Simulation summary

Calculations on an α-In2Se3-type monolayer of In2S3 (at -4% biaxial strain, in a form with sixfold metals and the middle anion centred (AbCaB), on the polar form's lattice) with r²SCAN (remark: not checked against measurements) yield a total-energy difference E − E(polar) of -82.89 meV per 5-atom cell.
With B2GP-PLYP-D3(BJ)//ωB97X-D3(BJ), we obtain for the gas-phase dissociative ionization e⁻ + Ru(allyl)I(CO)2 → Ru(allyl)I(CO) + CO⁺ + 2 e⁻ (remark: not checked against measurements) a 0 K thermochemical limit for the reaction of 15.35 eV.
Calculations on an O atom (bonded to 2 In and 1 Ga; 3.69 Å from the defect) at an O vacancy (charge +2; the missing O was bonded to 2 In and 2 Zn; nearest metals Zn at 2.1 Å, In at 2.4 Å, In at 2.5 Å, Zn at 2.5 Å and In at 3.2 Å) in amorphous In-Ga-Zn oxide (In:Ga:Zn = 3:1:2) with r²SCAN (remark: not checked against measurements; a learned potential made the glass; without the cell's charged background, about 0.2 eV higher per unit of positive charge; with the core hole its sign may differ) yield an initial-state oxygen 1s core-electron binding energy minus its mean value in the film without defects of -0.06 eV and an initial-state O 1s core-level binding energy shift relative to the same atom in the defect-free structure of 0.21 eV.
Calculations on the reaction O-H* + Ru(PhEt)(Et-chd) → O-Ru(PhEt)(Et-chd·H)* (Ru(PhEt)(Et-chd) = (1-ethyl-1,4-cyclohexadiene)(ethylbenzene)ruthenium) at a full inhibitor layer of trimethoxy(propyl)silane (bound by Si(nPr)(OMe)3 + H* → SiC5H13O2* + CH4O; 2.8 per nm²), less one molecule per cell, on amorphous SiO2 with 4.1 OH/nm² (in-plane cell area 1.45 nm²) with HSE06-D3(BJ)//r²SCAN+rVV10 (remark: not checked against measurements; from a constrained structure, not a true saddle; one patch of a glass that a learned potential made; the slab has a lower form) yield a transition-state energy relative to the separated reactants of 1.43 eV, an activation barrier from the adsorbed state of 2.45 eV and a shift of the transition-state energy by the inhibitor, inhibited less uninhibited surface, each at its best site of 2.23 eV.